Computed values

r2SCAN+rVV10 predicts that a vacancy of O at the 180° domain wall on (010) in polar orthorhombic (Pca21) Hf0.5Zr0.5O2 (with the tetragonal pattern reversed and the polar layers in register, which is locally Pbca, cations ordered in planes that alternate along c, at +1% biaxial strain across the polar axis, charge +2, defect at (0.25, 0.25, 0.25) of the non-polar parent's cell, 4-fold O site, one defect per 53 Å² of wall, wall moving with oxygen crossing the cation plane) (remark: not checked against measurements; uncorrected for its images' field, which can attract the wall) has an activation energy for the domain wall to step through the defect (easier direction) of 1.233 eV, an activation energy for the domain wall to step through the defect (harder direction) of 1.241 eV, an overall energy barrier for the domain wall to pass the defect, easier direction of 1.233 eV and an overall barrier to wall passage through the defect, higher-barrier direction of 1.297 eV.
PBEsol on r2SCAN+rVV10 geometries gives N in place of O at the 180° domain wall on (010) in polar orthorhombic (Pca21) Hf0.5Zr0.5O2 (with the tetragonal pattern kept and the polar layers in register, cations ordered in planes that alternate along c, charge -1, defect at (0.25, 0.25, 0.25) of the non-polar parent's cell, 4-fold O site, one defect per 53 Å² of wall, wall moving with oxygen staying in its cation tetrahedron) (remark: not checked against measurements; uncorrected for its images' field, which can attract the wall) an activation energy for the domain wall to step through the defect (easier direction) of 0.102 eV, an activation energy for the domain wall to step through the defect (harder direction) of 0.322 eV, an overall energy barrier for the domain wall to pass the defect, easier direction of 0.347 eV and an overall barrier to wall passage through the defect, higher-barrier direction of 0.361 eV.